Calculated properties

According to r²SCAN, the (010) surface plane of calcium lead sulfide (CaPb4S5) in Immm (8.8 Å thick) has a VBM depth below vacuum of 4.52 eV.

At the HSE06 level, the (11-20) surface plane of strontium silver phosphide (SrAgP) in P6_3/mmc (4.4 Å thick) shows a VBM depth below vacuum of 3.69 eV.

At the PBEsol level, the (11-20) surface plane of ordered Mg0.5Cd0.5S0.75Te0.25 in P3m1 (8.4 Å thick) shows a VBM depth below vacuum of 5.61 eV.

At the HSE06+D3 level, a 2D slab of GeSSe3Zr in Cmc2_1 (1 ML) shows a VBM depth below vacuum of 5.56 eV.